compound & method & remark & result \\
\hline
amorphous As$_{26}$Se$_{41}$S$_{33}$ & r2SCAN+rVV10 & a learned potential made the glass & density ρ 3.675 g/cc; Young's modulus E 14.2 GPa; average atomic coordination 2.26; mean bond length 2.324 Å; formation energy 0.00990 eV/atom \\
amorphous 64.8Al$_2$O$_3$-13K$_2$O-7.4B$_2$O$_3$-14.8SiO$_2$ (mol%) & r²SCAN & a learned potential made the glass & static dielectric constant 6.63 \\
amorphous Ge25Te60S15 & r2SCAN+rVV10 & a learned potential made the glass & density ρ 4.960 g/cc; Young's modulus E 19.8 GPa; average atomic coordination 2.56; mean bond length 2.582 Å; formation energy -0.0118 eV/atom \\
amorphous 75.8SiO$_2$-15.5Li$_2$O-8.7B$_2$O$_3$ (mol%) & r2SCAN+rVV10 & a learned potential made the glass & density ρ 2.287 g/cc; Young's modulus E 64.0 GPa; mean cation coordination number 3.82; mean bond length 1.684 Å; formation energy -2.82 eV/atom \\
amorphous 81SiO$_2$-10.1B$_2$O$_3$-8.9La$_2$O$_3$ (mol%) & r²SCAN & a learned potential made the glass & static dielectric constant 5.89 \\
amorphous 51.5ZnO-24.7GeO$_2$-20.6WO$_3$-3.1In$_2$O$_3$ (mol%) & r²SCAN & a learned potential made the glass & static dielectric constant 11.1 \\
amorphous Ge$_{38}$Sb$_{16}$Te$_{34}$Se$_{12}$ & r2SCAN with HSE06's shift & a learned potential made the glass; this method failed a lab check: Tauc gap, between like materials & theoretical Tauc bandgap E$_g$ 0.403 eV \\
amorphous 44GeO$_2$-25HfO$_2$-20ZrO$_2$-11SiO$_2$ (mol%) & r²SCAN & a learned potential made the glass & static dielectric constant 11.3 \\